Simulation summary

We ran RPBE//r2SCAN+rVV10 on the reaction O-Ta(NMe2)4* + H2S → O-Ta(NMe2)3(SH)* + HNMe2 (co-reactant's ligand exchange; following O-H* + Ta(NMe2)5 → O-Ta(NMe2)4* + HNMe2; the grafted Ta is bonded to one O of the surface) on α-cristobalite SiO2(101) at a hydroxyl coverage of 4.9 nm⁻² (one OH per silanol Si) (calculated in a cell of 1.63 square nanometers) (remark: not checked against measurements) and found that its adsorption energy before reaction (negative if bound) is -0.01 eV, its reaction energy (from the separated reactants to the separated products) is -0.97 eV, its reaction energy (from the separated reactants to the separated products, at the best site found) is -0.97 eV, its reaction energy (from the separated reactants to the adsorbed products, before desorption) is -0.56 eV and its desorption energy of the gaseous product is -0.41 eV. We ran HSE06 on r2SCAN geometries on an O atom (bonded to 1 Ga and 3 Zn; 2.91 Å from the defect) at an O vacancy (charge +2; the missing O was bonded to 1 Ga and 3 Zn; nearest metals Ga at 2.0 Å, Zn at 2.1 Å, Zn at 2.7 Å, Zn at 2.8 Å and Ga at 3.4 Å) in In-Ga-Zn oxide (amorphous, 1:3:6 metal atomic ratio) (remark: such values missed their lab check; a learned potential made the glass) and found that its quadrupole coupling C_Q of ¹⁷O is -2.72 MHz. We ran harmonic transition-state theory on optB88-vdW//rev-vdW-DF2 on the reaction AlH(iPr-amd)* → Al(iPr-amd)* + H* on Al/Cu-terminated θ-CuAl2(101) (iPr-amd: N,N'-diisopropylacetamidinate) (remark: the same calculation in rev-vdW-DF2 missed its lab check on barriers) and found that its log10 of the forward rate constant in s⁻¹ (200 °C) is 9.2, its log10 of the forward rate constant in s⁻¹ (300 °C) is 9.9, its log10 of the forward rate constant in s⁻¹ (400 °C) is 10.4 and its log10 of the backward rate constant in s⁻¹ (300 °C, per site at unit coverages) is 10.4. We ran r2SCAN with semicore states on an O atom (bonded to 2 In, 1 Ga and 1 Zn at 1.85 to 2.56 Å) in In-Ga-Zn oxide (amorphous, 2:1:2 metal atomic ratio) (non-defective cell, melt-quench realization 7) (remark: such values missed their lab check; a learned potential made the glass) and found that its quadrupole coupling C_Q of ¹⁷O is 3.42 MHz. We ran HSE on a V_N–2F complex near the Al2O3/Al0.25Ga0.75N(0001) interface (1.5 Å from the Al2O3/Ga-face Al0.25Ga0.75N(0001) interface (interface 1), on the Al0.25Ga0.75N side) (remark: one site in one model; the defect moves or rebonds away from this site; includes a wider rearrangement of the stack; not checked against measurements) and found that its binding energy (positive if bound) relative to 2 separate atoms of interstitial F 5.1 Å into the Al0.25Ga0.75N (Fermi level at mid-gap of Al0.25Ga0.75N) is 7.13 eV. We ran PBEsol ΔSCF on r2SCAN+rVV10 geometries on a C atom (bonded to H and 2 C, and to Ru of the surface; one of 3 alike) of intact adsorbed pyridine on pristine RuAl(110) (adsorption density 1.00 nm⁻²) (remark: not checked against measurements) and found that its core-level C 1s binding-energy shift (relative to C bonded to H and 2 C in gaseous pyridine, a mean over 3 such atoms, after adding the adsorbate-free surface's work function) is -1.81 eV. We ran PBEsol on r2SCAN+rVV10 geometries on a free-standing (101) slab of tetragonal (P42/nmc) Hf0.5Zr0.5O2 with 6 cation layers (indexed on a 3.6 × 3.6 × 5.2 Å cell, Hf and Zr in alternate planes, with 2 H2O taken up on each face, doped with 2 Gd for Hf and 1 O vacancy per 45 Å² cell, dopants in the second cation layer at the face with the higher vacuum level before doping) (remark: not checked against measurements; includes a lasting rearrangement of the host; includes a move of the O vacancy to the surface; sensitive to the arrangement of H) and found that its change on doping in the vacuum-level step (face with the higher vacuum level before doping minus face with the lower vacuum level before doping) is -1.56 eV. When a helium interstitial defect in TaC (tantalum carbide) (space group Fm-3m, cubic) (ground-state configuration, 4 C and 4 Ta around He, gaseous He as reservoir) is calculated with r2SCAN+rVV10 on rescaled r2SCAN geometries (remark: not checked against measurements), the solution energy (without zero-point energy) is 5.92 eV and the solution energy (with zero-point energy from r2SCAN) is 6.06 eV. We ran RPBE//rev-vdW-DF2 on the elementary reaction Al(CH3)2BrCl(ads) + ZrBr3(ads) → Zr(CH3)Br3(ads) + Al(CH3)BrCl(ads) on the Al-terminated (110) surface of ZrAl3 (D0_23) (remark: further bonds break past the saddle) and found that its activation barrier from the separately adsorbed reactants is 1.83 eV. When a pair made of a substitutional silicon impurity at the gallium site and a substitutional magnesium impurity at the gallium site in beta-gallium oxide (space group C2/m, monoclinic) (charge 0, at a 6-fold site of Ga and a 4-fold site of Ga, C1 symmetry, local vibrational mode: the 3rd highest of 4, mainly a stretch of O-Si) is calculated with r²SCAN (remark: its lab check passed, but had no case like this), the harmonic wavenumber is 861 cm-1, the harmonic wavenumber (³⁰Si in place of ²⁸Si at the defect's Si) is 853 cm-1 and the harmonic wavenumber (¹⁸O in place of ¹⁶O at an O 1.65 Å from the defect's Si) is 842 cm-1. When an O atom (bonded to 2 In, 1 Ga and 1 Zn; 2.97 Å from the defect) at an O vacancy with one H 3.2 Å away (charge -1; as H on metal; the missing O was bonded to 2 In, 1 Ga and 1 Zn; the metals nearest to the vacant site are Ga at 1.5 Å, In at 1.9 Å, In at 2.1 Å, Ga at 3.7 Å and In at 3.8 Å) in In-Ga-Zn oxide (amorphous, 4:1:1 metal atomic ratio) is calculated with r²SCAN (remark: such values missed their lab check; a learned potential made the glass; it may ionize in a larger cell; metals trap two of the electrons, and in HSE06 such forms are almost never as stable as charge +1; includes a lasting rearrangement of the glass), the quadrupole coupling C_Q of ¹⁷O is -2.49 MHz and the field-gradient asymmetry η is 0.63. When interstitial In in zinc-blende InP (space group F-43m) (net spin 0 μB at charge +3 and 1 μB at charge +2) is calculated with HISS (remark: such values missed their lab check), the vertical emission energy if radiative (electron capture at charge +3) is 0.71 eV, the vertical photoionization energy (electron release from charge +2) is 1.11 eV, the vertical emission energy if radiative (hole capture at charge +2) is 0.62 eV and the vertical photoionization energy (hole release from charge +3) is 1.02 eV. We ran HSE06 (partly with r2SCAN force constants) + T-matrix and Boltzmann transport on a substitutional fluorine impurity at the oxygen site in ZnInGaO4 (indium gallium zinc oxide) (space group R3m, rhombohedral) (ordered cell, site: O (nearest neighbors 1 Ga, 3 Zn), charge state: +1, defect conc.: 1e20 cm^-3, carrier scattering excluded) (remark: the same calculation in r2SCAN missed its lab check on dopants that give free carriers; the defect's scattering is probably a little low; the real, disordered material conducts heat much less well) and found that its mean phonon-defect scattering rate from the force-constant change alone (0.5 THz) is 0.011 ns⁻¹ and its mean phonon-defect scattering rate from the force-constant change alone (1 THz) is 0.28 ns⁻¹. When a slab model of the monoclinic HfO2 (110) surface (P21/c, free-standing, 8 cation layers) (each surface carrying 3 added HCl per 38 Å²) is calculated with r2SCAN on r2SCAN+rVV10 geometries (remark: not checked against measurements; sensitive to the arrangement of H), the magnitude of the difference between its faces' vacuum levels is 0.01 eV. When diffusion of the interstitial O along the coincidence interface of Si-terminated CoSi2(111) with two sheets of graphene (coincidence lattice of 3:7 surface meshes, azimuthal rotation 10.9°, graphene strained by 0.1% and 0.1%) is calculated with r2SCAN+rVV10 (remark: the same calculation in r2SCAN missed its lab check; an idealized interface), the segregation energy from the same defect in bulk CoSi2 (negative if bound) is -1.51 eV. When an ordered monolayer of the amine C6H7N (R-NH2 → RNH2*, R = phenyl) on clean MgO(100) (surface density 4.55 molecules per nm², 2 in each cell) is calculated with rev-vdW-DF2 (remark: this kind of calculation missed its lab check; such changes were mostly too negative; not every molecule is bonded to the surface), the change in work function on coating (the step in the vacuum level, with no band bending) is -0.47 eV. When O on P's site next to O on P's site in zinc-blende GaP (space group F-43m) (charge +2, C2v symmetry, atom: the other of the defect's two O, with 3 Ga as neighbours) is calculated with r²SCAN, the single-atom (Einstein) wavenumber (stiffest axis, with all other atoms held) is 419 cm-1, the single-atom (Einstein) wavenumber (middle axis, with all other atoms held) is 394 cm-1 and the single-atom (Einstein) wavenumber (softest axis, with all other atoms held) is 270 cm-1. When an iron interstitial defect in trigonal lithium niobate is calculated with r2SCAN with HSE06 band edges (remark: a lower state may be missing; less sure for a partly filled d or f shell; a charge may not be stable; the host's gap is unsure; the guest may have taken a host atom's site), the transition level above valence band (+1/-2) is 4.73 eV and the transition level below conduction band (+1/-2) is 0.30 eV. We ran G0W0@ωB97X-D3(BJ)//ωB97X-D3(BJ) on gaseous RuCp(SiH3)(CO) (name: carbonyl(cyclopentadienyl)(silyl)ruthenium) (remark: not checked against measurements) and found that its binding energy of occupied level 1 (counted from the highest, with levels of like energy grouped) is 8.0 eV, its binding energy of occupied level 2 (counted from the highest, with levels of like energy grouped) is 8.2 eV, its binding energy of occupied level 3 (counted from the highest, with levels of like energy grouped) is 9.0 eV, its binding energy of occupied level 4 (counted from the highest, with levels of like energy grouped) is 9.3 eV, its binding energy of occupied level 5 (counted from the highest, with levels of like energy grouped) is 9.7 eV and its binding energy of occupied level 6 (counted from the highest, with levels of like energy grouped) is 10.7 eV. When a Zn atom (bonded to 5 O at 1.98 to 2.15 Å) in amorphous In-Ga-Zn oxide (In:Ga:Zn = 5:1:3) (defect-free, quenched sample 5) is calculated with LAK on r2SCAN geometries (remark: such values missed their lab check; a learned potential made the glass), the quadrupole coupling C_Q of ⁶⁷Zn is 22.1 MHz. We ran r2SCAN+rVV10 on the reaction Ge-Se + HBr → Ge-Br + H-Se of one molecule with one Ge-Se bond in GeSe2 in non-crystalline form (at the saddle point for breaking one 2.5 Å bond between the attacked Ge (bonded to 3 Se) and the leaving Se (bonded to 2 Ge, bond angle 93°), selected for its low transition state) (remark: a learned potential made the glass) and found that its imaginary wavenumber with the rest of the glass held still is 40 cm-1, its distance from the attacked Ge to the leaving Se is 3.18 Å, its distance from the attacked Ge to the molecule's Br is 3.28 Å, its distance from the molecule's Br to the transferred H is 1.67 Å and its distance from the leaving Se to the transferred H is 1.76 Å. When a Ga atom (bonded to 4 O; 3.83 Å from the defect) at an O vacancy with one H 2.2 Å away (charge -1; as H on metal; the missing O was bonded to 2 Ga and 1 Zn; the metals nearest to the vacant site are Ga at 1.6 Å, Ga at 1.7 Å, Zn at 2.4 Å, Ga at 3.0 Å and Ga at 3.1 Å) in amorphous Ga-Zn oxide (Ga:Zn = 5:1) is calculated with r²SCAN (remark: such values missed their lab check; a learned potential made the glass; metals trap two of the electrons), the quadrupole coupling C_Q of ⁷¹Ga is 16.4 MHz and the field-gradient asymmetry η is 0.57. When the band of the bend of OH bonded to two Al (mixed with the Si-O stretch of O bonded to two Al and Si; the 2nd highest in wavenumber of 3 such; one mode per cell) at the reacting site before the step O-SiMe3* + Al2Me6 → O-Al2Me5* + SiMe4 (earlier: SiMe3(NMe2) binds at O-H and loses NMe2 as HNMe2) on OH-terminated α-Al2O3(0001) with 15.3 bridging OH nm⁻² (cell covering 1.4 square nanometres) is calculated with r2SCAN+rVV10 (remark: not checked against measurements), the infrared intensity (per cell, field normal to the surface) is 44 km/mol. We ran rev-vdW-DF2 on adsorbed Si atom on Si-precovered Ir(211), precoverage 3.7 × 10¹⁴ cm⁻² (1.09 nm² of surface per periodic cell) and found that its shortest bond from adsorbate Si to surface Ir is 2.46 Å and its shortest bond from adsorbate Si to surface Si is 2.77 Å.